Calculated properties

Calculations on Cu4Zn3Al2 [P-3m1] with DFT-r2SCAN yield a DOS within ~0.2 eV of EF of 0.160 states/eV per atom.
With MACE-MPA-0 (machine-learned potential), we obtain for Ti2Fe3Sb2 [R3m] a G_Hill of 72.93 GPa, a Young's modulus (Voigt–Reuss–Hill average) of 194.4 GPa, a stiffness matrix element C11 of 296.5 GPa, a stiffness matrix element C12 of 149.2 GPa, a stiffness matrix element C13 of 143.2 GPa and a stiffness matrix element C33 of 283.7 GPa.
With PET-OMat-S (machine-learned potential), we obtain for the (101) surface plane of Mn4Al3 [I4/mmm] (8.4 Å film) a surface energy of 2.34 J m⁻².
Calculations on a neutral Te vacancy (VTe) in In2STe2 [Fdd2] (30-atom cell) with DFT-HSE06 yield a mean radial displacement of the defect's first coordination shell (positive outward) of 0.015 Å and a largest displacement of a host atom of 1.499 Å.
With DFT-HSE06, we obtain for Se on the Te site (SeTe) in Sc5SbTe4 [I4/m] (1 in 12) a DOS within ~0.4 eV of EF of 0.490 states/eV per atom.
Calculations on Pt6Ni5Zn [Immm] with DFT-PBEsol yield a bulk modulus B0 of 241 GPa.
With PET-OMat-S (machine-learned potential), we obtain for RbLiTe [P4/nmm] a G_Hill of 10.53 GPa, a Young's modulus (Voigt–Reuss–Hill average) of 26.34 GPa, a stiffness matrix element C11 of 34.27 GPa, a stiffness matrix element C12 of 9.10 GPa, a stiffness matrix element C13 of 11.29 GPa and a stiffness matrix element C33 of 27.14 GPa.
Calculations on the (110) surface of β-TaNO [P21/c] (3.5 Å film) with HSE12 yield an electron affinity χ of 3.39 eV.
With DFT (LDA), we obtain for a sheet of Zr2Sn3S7Se3 [Cm] (2 layers) an electron affinity χ of 5.63 eV.
With r2SCAN+D3(BJ), we obtain for a two-dimensional (2D) nanosheet of CaMgP2Se6 [R3] (2 layers) a calculated min. direct gap of 2.493 eV.
Calculations on V5RuGa2 [P-4m2] with DFT-r2SCAN yield an a of 4.711 Å and a lattice parameter c of 4.794 Å.
With DFT-HSE06, we obtain for Zn on the In site (ZnIn) in MnRh2In [Fm-3m] (1 in 8) (remark: not the ground state) a DOS within ~0.4 eV of EF of 0.302 states/eV per atom, a spin polarization P close to the Fermi level of -13.96 %, a total spin magnetic moment of the cell of 39.7 Bohr magnetons and a largest local magnetic moment (spin contribution) of 4.357 Bohr magnetons.
With LAK, we obtain for Tl2CdGeS4 [I-42m] a calculated min. direct gap of 1.649 eV.
With r2SCAN+rVV10, we obtain for Ni3GeSi2 [P21/m] a mean atomic volume of 11.8 Å3/atom.
Calculations on Fe on the W site (FeW) in alpha-WO3 [P4/nmm] (12.5% Fe) with DFT-PBEsol (remark: doubtful: the cell isn't fully relaxed) yield a total spin magnetic moment of the cell of 3.931 Bohr magnetons and a largest local magnetic moment (spin contribution) of 1.801 Bohr magnetons.
Calculations on Ca3EuP2Br2 [Pm] with DFT-PBEsol yield a mean atomic volume of 26.4 Å3/atom.